Calculated properties

r²SCAN on HSE06 geometries predicts that Cu on La's site in hexagonal La2O3 [P-3m1] (charge +1, spin 1/2, about C1 symmetry, nucleus: Cu with 4 O at 1.84 to 1.88 Å and 2 La at 3.21 Å, part of the defect, 3.65 Å from the atom with the most spin) (remark: not checked against measurements; a lower, rearranged state exists) has a ⁶³Cu quadrupole coupling constant C_Q of 58.4 MHz. PBEsol on HSE06 geometries gives N_O-Cu_i in sapphire (Al2O3) (charge -1, spin 1/2, about C1 symmetry, nucleus: Cu with 1 N at 1.93 Å, 3 O at 2.01 to 2.29 Å and 2 Al at 2.12 to 2.25 Å, part of the defect, 2.12 Å from the atom with the most spin) (remark: not checked against measurements; this charge is never the stable one) a ⁶³Cu quadrupole coupling constant C_Q of 46.0 MHz. r²SCAN on HSE06 geometries predicts that Ca_Hf-Cu_i in m-HfO2 (charge 0, spin 1/2, about C1 symmetry, nucleus: Cu with 4 O at 1.90 to 1.94 Å, 1 Ca at 2.52 Å and 1 Hf at 2.58 Å, part of the defect and with the most spin) (remark: not checked against measurements) has a ⁶³Cu quadrupole coupling constant C_Q of 9.56 MHz.